formula, symmetry, case, theory, remark, result, expt.
(101̄0)-oriented tantalum carbide surface, "P6₃/mmc, #194", -, r2SCAN meta-GGA, -, vacuum work function 3.77 eV, TaC (Fm-3m): work function 3.8 eV
(1 0 0)-oriented Cs₂RuOs(CN)₆ surface, "Fm3̄m, #225", -, r2SCAN+rVV10, may be polar, surface energy 0.73 J/m², -
Zr3Zn2AlN, Fd-3m, -, r2SCAN meta-GGA, -, calculated Eg 0.00 eV, -
Li4CoH5, I4/m, -, r2SCAN meta-GGA, -, atomic volume 7.4 A^3/atom, -
HgIn₂Te₄, "R3, #146", "temperature: 600, bands: hse06, carriers: holes, doping: 19", perturbation theory (r2SCAN), -, optical dielectric constant (AMSET input) 8.6, -
TiFe₆Co, "I4/mmm, #139", -, r2SCAN meta-GGA, -, bulk elastic modulus 170 GPa, -
CuSi₂N₃, "Cmc2₁, #36", -, r2SCAN+rVV10, -, bulk elastic modulus 193 GPa, -
NaGeTe₂, "P2/c, #13", -, r2SCAN+rVV10, -, magnetization M 0.00 μB per atom, -
(0 1 0)-oriented AlGe₈Sb surface, "Pmn2₁, #31", -, r2SCAN+rVV10, -, ionisation energy 4.42 eV, -
CoBO3, Ama2, -, r2SCAN meta-GGA, -, magnetization M 0.00 μB per atom, -
Sr₃SnS₄, "I4̄3m, #217", -, r2SCAN meta-GGA, -, shear modulus G 28 GPa; Young's modulus 70 GPa, -
ordered Ge₀.₂Si₀.₈C, "I4̄, #82", -, r2SCAN meta-GGA, -, bulk elastic modulus 220 GPa, -
tristrontium tungstate, "P2₁/c, #14", -, r2SCAN meta-GGA, -, "aa component of the lattice thermal conductivity tensor at 300 K (BTE with r2SCAN force constants) 1.67 W m-1 K-1; κ_lat,b (300 K, BTE, r2SCAN) 1.64 W m-1 K-1; κph ∥ c (300 K, BTE, r2SCAN) 1.72 W m-1 K-1; phonon MFP at 50% of cumulative κL at 300 K from the Boltzmann transport equation with r2SCAN 12.9 nm; lattice contribution to the thermal conductivity at 300 K (directional average, single isotope per element, r2SCAN + BTE) 1.72 W m-1 K-1; proportion of heat-carrying phonon scattering due to four-phonon interactions in an r2SCAN BTE calculation at 300 K 16.2 %", -
Na₅(CN₂)₂(N₃), "I4/mmm, #139", -, r2SCAN meta-GGA, -, volumetric mass density 2.17 g/cm^3; energy above the convex hull of competing phases -3 meV per atom; cohesive energy per atom 4.33 eV atom⁻¹, -
Zr6TeS17, Pm, -, r2SCAN+rVV10, -, shear modulus G 24 GPa; Young's modulus 60 GPa, -
CsSn₃BiSb₂, "Pnma, #62", temperature: 300, Boltzmann equation in r2SCAN, -, "κl,avg (300 K, phonon BTE, r2SCAN) 0.78 W m-1 K-1; lowest principal lattice thermal conductivity at 300 K from the phonon Boltzmann equation with r2SCAN force constants 0.19 W m-1 K-1; ratio of largest to smallest principal lattice thermal conductivity at 300 K from the phonon Boltzmann equation at the r²SCAN level 9.14; mean ratio of phonon line width to phonon frequency at 300 K (DFT-BTE, r2SCAN) 1.46 %; wave-like tunneling fraction of the lattice thermal conductivity at 300 K from the Boltzmann transport equation with r2SCAN 7.99 %", -